Calculated properties

| Crystal | Symmetry | Theory | Remark | Electronic DOS in a window of about ±0.4 eV centered on the Fermi energy [states/eV per atom] |
|---|---|---|---|---|
| CoV₂Se₄ | No. 12 | BEEF-vdW | doubtful: the average over energy may be far from the value at the Fermi level itself, and can even change the other way | 0.789 |